First-principles data

## Be-doped rock-salt MgO (1 Be replacing Mg in 16 formula units), (001) film clamped to the lattice of NbN, space group Cm, pseudocubic axes a ≤ b, single domain at 0 K and fixed strain
DFT (LDA) results
remark: not checked against measurements; r2SCAN+rVV10 misses the rise in permittivity seen in real (Be,Mg)O films
relative permittivity normal to the film between −1 and +1 MV/cm: 7.82
electric-field-induced polarisation at 1 MV/cm along the stiffer of the two film-normal directions: 0.60 μC cm⁻²
dielectric energy storage density under 1 MV/cm perpendicular to the film for the stiffer field sign: 0.30 J/cm³

## PbTiO3 with the perovskite structure, (001) film at +3% biaxial strain, space group Pmc21, pseudocubic axes a ≤ b, single domain at 0 K and fixed strain
DFT-PBEsol results
remark: the same calculation in r2SCAN+rVV10 missed its lab check; functionals give different space groups; the cell is polar, so this may be a frozen ferroelectric's response
relative permittivity normal to the film between −1 and +1 MV/cm: 82.9
induced polarization along the film normal at E = 1 MV/cm: 7.25 μC cm⁻²
capacitive energy density at 1 MV/cm (E ⊥ film plane): 3.57 J/cm³

## TiO2 in the rutile structure with Al on 2 of the Ti sites and 1 O site left vacant in 16 formula units, lowest arrangement found, (001) film clamped to the lattice of RuO2, space group Fmm2, the ideal rutile cell's axes a ≤ b, single domain at 0 K and fixed strain
r2SCAN+rVV10 with PBEsol's Born charges and ε∞ results
remark: this method missed its lab check; the rutile cell can't hold a distortion that may lower it; functionals disagree on whether it's polar; the cell is polar, so this may be a frozen ferroelectric's response; undoped rutile TiO2 comes out much too soft
relative permittivity normal to the film between −1 and +1 MV/cm: 190
induced polarization along the film normal at E = 1 MV/cm: 16.72 μC cm⁻²
capacitive energy density at 1 MV/cm (E ⊥ film plane): 6.79 J/cm³

## perovskite (SrHfO3)_8 cell with 1 Sr missing and Nb occupying 2 of the Hf positions, 0 K clamped monodomain response, lowest-energy atomic arrangement found, zero-stress geometry in P1, axes apc ≤ bpc ≤ cpc
DFT-PBEsol results
remark: not checked against measurements; the cell is polar, so this may be a frozen ferroelectric's response
εr along b between E = −1 and +1 MV/cm: 46.8
ΔPb at 1 MV/cm (stiffer polarity): 4.03 μC cm⁻²
energy-storage density W at E = 1 MV/cm (E ∥ b, stiffer polarity): 2.00 J/cm³
change in polarization on applying 1 MV/cm along the softer of the ±b directions: 4.08 μC cm⁻²
stored energy density U under an electric field of 1 MV/cm in the more polarizable sense along b: 2.04 J/cm³